wurtzite GaN (P63mc), F on N's site next to a vacancy of Ga, charge +1, spin 1, about Cs symmetry, nucleus: Ga with 4 N at 1.92 to 1.95 Å, 1.92 Å from the atom with the most spin, mean of 2 alike by HSE06 (remark: the ground state is unsure) -> e²qQ/h for ⁶⁹Ga -9.42 MHz, EFG asymmetry parameter η 0.78, integrated spin magnetization in the atom's Voronoi volume -0.005 electrons, s-projected spin magnetization within the atom's PAW sphere -0.006 electrons, l = 1 component of the spin population in the atom's PAW sphere -0.011 electrons, d-projected spin magnetization within the atom's PAW sphere 0.009 electrons
β-Ga2O3 (C2/m), N on O's site next to N on O's site, charge +1, spin 1/2, on the O site with 3 Ga at a mean 1.87 Å and the O site with 3 Ga at a mean 1.87 Å, about C2h symmetry, nucleus: Ga with 4 O at 1.83 to 1.86 Å, 4.16 Å from the atom with the most spin, mean of 4 alike by DD-PBE0 on HSE06 geometries (remark: this charge is never the stable one) -> e²qQ/h for ⁶⁹Ga 16.6 MHz, integrated spin magnetization in the atom's Voronoi volume 0.000 electrons